With r²SCAN, we obtain for TiVSi4 (F222, no. 22) (-3% biaxial strain in the (001) plane) a density of electronic states g(E) within roughly 0.2 eV on either side of the Fermi level of 0.329 states/eV per atom, an E_strained − E_unstrained of 30.48 meV per atom and a ⟨σ∥⟩ (tension positive) of -13.10 GPa.